Computed values

| formula | symmetry | case | functional | remark | result |
|---|---|---|---|---|---|
| tetragonal SrPt2S3 | #92 | - | r²SCAN | - | volume 23 Å3/atom |
| four-layer hexagonal BaRuO3 | - | - | r²SCAN | - | density ρ 6.97 g/cm3; ΔE vs. competing phases -29 meV atom⁻¹; cohesive energy (E_coh) 5.42 eV/atom; electronic density of states at the Fermi level N(EF) 0.33 per eV per atom |
| cubic MnAg7 | #225 | - | r²SCAN | - | magnetization M 0.0 μB per atom |
| TaPd2Pt | I4/mmm | - | r²SCAN | - | volume 15 Å3/atom |
| orthorhombic Nb6Si5 | #72 | - | r²SCAN | - | current spin polarization P (majority minus minority) 0.00 %; smallest principal plasma frequency 2.01 eV; largest principal value of the plasma frequency tensor 2.94 eV; resistivity scaling figure of merit ρ0 × λ 23.6 10⁻¹⁶ Ω m²; resistivity–mean free path product along the most favorable axis 18.9 10⁻¹⁶ Ω m²; ρλ figure of merit along the least favorable axis 33.0 10⁻¹⁶ Ω m² |
| orthorhombic Cd2InSbS2 | #44 | - | HSE | - | formation energy from the elements -0.5 eV/atom |
| RbRu(CN)3 | Fm-3m | (100) surface | r²SCAN+rVV10 | may be polar | surface energy γ 0.7 J/m2 |
| rhombohedral LaCo4Sn3Sb9 | #146 | - | strained cells' stresses (r²SCAN+rVV10) | - | P-wave modulus M as provided to AMSET 186 GPa |
| orthorhombic Cs2Zn3Se4 | #72 | temperature: 300 | Boltzmann equation in r²SCAN | - | directionally averaged lattice thermal conductivity κL at 300 K from the r2SCAN phonon BTE 1.12 W/(m K); lowest principal lattice thermal conductivity at 300 K from the phonon Boltzmann equation with r2SCAN force constants 0.81 W/(m K); r2SCAN Boltzmann-transport lattice thermal conductivity anisotropy (highest/lowest direction) at 300 K 1.61; mean fractional phonon linewidth at T = 300 K from r²SCAN Boltzmann transport calculations 2.40 %; fractional contribution of intermode tunnelling to κph at T = 300 K from the phonon Boltzmann equation in r2SCAN 12.00 % |
| trigonal Sc3As2Te | #164 | spin-orbit: if heavy | Ziman's formula (on r²SCAN's electron-phonon coupling, with PBEsol's spin-orbit correction) | - | d ln ρe-ph/dT at T = 300 K (r2SCAN, SOC-corrected where applicable) 0.380 % per K |
| rhombohedral Mg2SeS | #166 | temperature: 300 | Boltzmann equation in r²SCAN+rVV10 | - | average κ_lat (r2SCAN+vdW, 300 K) 6 W/(m K); lowest principal lattice thermal conductivity at 300 K from the phonon Boltzmann equation with r2SCAN force constants 5.93 W/(m K); r2SCAN Boltzmann-transport lattice thermal conductivity anisotropy (highest/lowest direction) at 300 K 1.01; mean fractional phonon linewidth at T = 300 K from r²SCAN Boltzmann transport calculations 1.99 %; fractional contribution of intermode tunnelling to κph at T = 300 K from the phonon Boltzmann equation in r2SCAN 3.33 % |
| hexagonal KRuO3 | #194 | - | r²SCAN, with HSE06's ε∞ | - | static εr 31 |
| triclinic K2I4O11 | #1 | - | HSE | - | computed energy band gap 4.3 eV |
| orthorhombic AgSbSe | #62 | - | r²SCAN+rVV10 | - | density ρ 5.92 g/cm3; ΔE vs. competing phases 70 meV atom⁻¹; cohesive energy (E_coh) 2.98 eV/atom |
| orthorhombic ZnGeP2 (100) | #33 | - | r²SCAN | - | surface energy γ 0.8 J/m2 |
| stage-1 KC8 | - | - | r²SCAN | - | minimum eigenvalue of the electron-phonon resistivity tensor ρe-ph at 300 K 7.05 μΩ cm |
| wurtzite GeSi | #186 | carriers: holes | a thermal average over PBEsol's bands (fitted to HSE06's, with spin-orbit coupling) | - | m*h,cond (HSE06 bands) 0.337 m_e |
| orthorhombic NaLi3Be2F8 | #46 | - | HSE | - | computed minimum direct band gap 10.06 eV |
| rhombohedral Fe3RhO6 | #146 | - | r²SCAN+U | - | bulk modulus B 222 GPa |
| monoclinic Tl2CuAuGe2Te6 (111) | #15 | - | r²SCAN | - | surface energy γ 0.2 J/m2 |
| orthorhombic CoFe2S4 | #74 | - | r²SCAN | - | bulk modulus B 86 GPa |
| cubic HfNiPtBe3 | #198 | - | GGA-PBEsol | - | computed minimum direct band gap 0.90 eV |
| La4O4S3 | Amm2 | - | r²SCAN | - | density ρ 5.38 g/cm3; ΔE vs. competing phases 1 meV atom⁻¹; cohesive energy (E_coh) 6.42 eV/atom |
| monoclinic CaNiCo2O6 | #12 | temperature: 300 | r²SCAN+rVV10 | - | LTC in the direction of easiest heat flow at 300 K from the phonon Boltzmann equation at the r2SCAN level 44.55 W/(m K); isotope-pure κph at T = 300 K, averaged over directions (BTE, r2SCAN) 31.62 W/(m K); four-phonon scattering rate of heat-carrying phonons normalized to their total rate at 300 K (Boltzmann equation, r2SCAN functional) 4.7 %; phonon mean-free-path at a normalised accumulated thermal conductivity of 0.5 at 300 K (Peierls–Boltzmann equation, r²SCAN) 38.2 nm; lattice thermal conductivity along the a axis at 300 K from the Boltzmann transport equation with r2SCAN 44.55 W/(m K); BTE-calculated b-direction phonon thermal conductivity κph at 300 K in r2SCAN 39.70 W/(m K) |
| orthorhombic Ti2Ta2O9 | #65 | - | r²SCAN | - | formation energy from the elements -3.2 eV/atom |
| tetragonal VOF3 | #88 | - | DD-r²SCANH | - | DD-r²SCANH direct–fundamental gap difference Eg,dir − Eg 0.03 eV |
| orthorhombic Hf2TiIr3Zn3 (001) | #63 | - | r²SCAN | - | work function φ 4.2 eV |
| triclinic ZnIn3SnP5 | #1 | temperature: 300 | Boltzmann equation in PET-MAD, on a structure that the potential relaxed and DFT didn't | - | off-diagonal fraction κOD/κL at 300 K (phonon Boltzmann transport, MLFF) 0.18 %; 4ph share of the total scattering rate of heat-carrying phonons at 300 K (phonon BTE with an ML potential) 17.7 %; phonon mean free path at which the normalized cumulative κL reaches 0.5 (BTE with an MLFF, T = 300 K) 406.8 nm; κph(300 K) along a from Boltzmann transport with a machine-learned force field 33.59 W/(m K); lattice thermal conductivity along the b axis at 300 K from the Boltzmann transport equation with a machine-learning potential 34.60 W/(m K); lattice contribution to the c-axis thermal conductivity at 300 K from Boltzmann transport theory with a machine learning potential (MLP) 33.56 W/(m K) |
| tetragonal Ag2Sn2Si3P6 | #121 | - | r²SCAN | - | formation energy from the elements -0.1 eV/atom |
| rhombohedral KY4Hf2N7 | #166 | temperature: 300 | Boltzmann equation in PET-MAD, on a structure that the potential relaxed and DFT didn't | - | mean LTC at 300 K (phonon Boltzmann equation, machine-learned force field) 7.41 W/(m K); lattice contribution to the thermal conductivity at 300 K, maximum over all directions (Boltzmann transport, machine-learnt potential) 9.47 W/(m K); κL along the lowest-κ direction at 300 K (MLIP, BTE) 3.29 W/(m K); max-to-min anisotropy ratio of the phonon thermal conductivity at 300 K from BTE calculations with a machine-learned force field 2.88; mean phonon thermal conductivity κph at 300 K for isotopically pure material (Boltzmann transport, machine-learned force field) 7.46 W/(m K); average phonon linewidth as a percentage of frequency at 300 K from a BTE calculation with a machine learning potential (MLP) 1.95 % |
| B3 BeS | - | temperature: 300, grain: 20 | HSE | - | maximum directional lattice thermal conductivity κ_lat at T = 300 K (BTE with HSE06 force constants) 168.75 W/(m K); average isotopically pure lattice thermal conductivity at 300 K (BTE, HSE06) 183.65 W/(m K); proportion of heat-carrying phonon scattering due to 4-phonon interactions at 300 K (Peierls-Boltzmann equation, HSE06 hybrid functional) 5.4 %; phonon mean-free-path at a normalised accumulated thermal conductivity of 0.5 at 300 K (Peierls–Boltzmann equation, HSE06) 215.1 nm; HSE06 lattice thermal conductivity in the a direction at 300 K from the phonon BTE 168.75 W/(m K); phononic thermal conductivity κph parallel to the crystallographic b axis at 300 K from the BTE at the HSE06 level 168.75 W/(m K) |
| Li2CuO3 | C2/m | - | r²SCAN | - | shear modulus 70 GPa; Young's modulus of elasticity 175 GPa |